First-principles data

Task: estimate the PBE result for CrCoAs (P4/nmm).
Answer: crystallographic density D_x 7.76 g/cm3, ΔE vs. competing phases 46 meV per atom, E_coh per atom 4.18 eV per atom and Fermi-level density of states 0.23 per eV per atom

Task: estimate the r²SCAN result for ordered Sn0.5Si0.5P (R3m).
Answer: crystallographic density D_x 3.55 g/cm3 and ΔE vs. competing phases 144 meV per atom

Q: What does r²SCAN give for Y2Be2S (R-3m)?
A: The crystallographic density D_x is 4.05 g/cm3, the E_coh per atom is 4.71 eV per atom and the Fermi-level density of states is 0.786 per eV per atom.

Q: What does r²SCAN give for Mn9Pd10Pb (P4/mmm)?
A: The crystallographic density D_x is 9.61 g/cm3 and the E_coh per atom is 4.11 eV per atom.

Q: What does r²SCAN give for NaAg(NO2)2 (Fdd2)?
A: The crystallographic density D_x is 3.37 g/cm3, the ΔE vs. competing phases is 143 meV per atom and the E_coh per atom is 3.66 eV per atom.
In the lab, it shows a density of 3.26 g/cm³ (II, 298 K).

Task: estimate the r²SCAN result for Mg3Fe9Cr4O24 (P1).
Answer: crystallographic density D_x 4.57 g/cm3 and E_coh per atom 5.22 eV per atom

Q: What does r²SCAN+U give for Fe5F12 (Cmmm)?
A: The crystallographic density D_x is 3.88 g/cm3 and the ΔE vs. competing phases is 44 meV per atom.

Task: estimate the PBE result for K2Y2H7 (R-3m).
Answer: crystallographic density D_x 2.57 g/cm3, E_coh per atom 2.77 eV per atom and Fermi-level density of states 0.16 per eV per atom

Q: What does r²SCAN+rVV10 give for SrCd2TeO6 (Pc)?
A: The crystallographic density D_x is 6.83 g/cm3, the ΔE vs. competing phases is 20 meV per atom and the E_coh per atom is 4.21 eV per atom.

Q: What does r²SCAN give for Hf3Ag4Sn4 (P-43m)?
A: The crystallographic density D_x is 9.15 g/cm3, the E_coh per atom is 3.97 eV per atom and the Fermi-level density of states is 0.055 per eV per atom.

Q: What does r²SCAN give for SrRh3Ga2 (P6/mmm)?
A: The crystallographic density D_x is 8.40 g/cm3, the ΔE vs. competing phases is -32 meV per atom, the E_coh per atom is 4.67 eV per atom and the Fermi-level density of states is 0.44 per eV per atom.

Task: estimate the r²SCAN+U+rVV10 result for WNF3 (Imm2).
Answer: crystallographic density D_x 6.51 g/cm3 and ΔE vs. competing phases 148 meV per atom

Q: What does r²SCAN give for Sr2YAgSe4 (Cmmm)?
A: The crystallographic density D_x is 5.13 g/cm3, the ΔE vs. competing phases is 67 meV per atom and the E_coh per atom is 4.43 eV per atom.

Task: estimate the r²SCAN result for hexagonal InGaO3 (P6_3/mmc).
Answer: crystallographic density D_x 6.71 g/cm3 and E_coh per atom 4.72 eV per atom

Task: estimate the PBE result for Co (P-3m1).
Answer: crystallographic density D_x 8.98 g/cm3, ΔE vs. competing phases 9 meV per atom, E_coh per atom 5.01 eV per atom and Fermi-level density of states 1.06 per eV per atom
When Co (P63/mmc) is measured, the cohesive energy is 4.4 eV per atom (298 K). When Co (α, hcp, P63/mmc) is measured, the density is 8.9 g/cm³ (293 K).

Task: estimate the PBE result for Ce3Ga5 (Cmcm).
Answer: crystallographic density D_x 7.04 g/cm3, ΔE vs. competing phases -2 meV per atom, E_coh per atom 3.85 eV per atom and Fermi-level density of states 1.74 per eV per atom